Simulation summary

Formula; Symmetry; Case; Method; Result
greenockite (CdS); -; I_S defect; r2SCAN+rVV10; QTAIM charge of the I atom with the defect in the +1 charge state -0.44 e
ordered AlSb0.125As0.875; F-43m; I_Sb defect, an ordered alloy; DFT-r2SCAN; "QTAIM charge of the I atom with the defect in the +2 charge state -0.87 e; QTAIM charge of the I atom with the defect in the 0 charge state -0.84 e"
zinc-blende ZnS; F-43m; I_S defect; DFT-r2SCAN; QTAIM charge of the I atom with the defect in the +1 charge state -0.40 e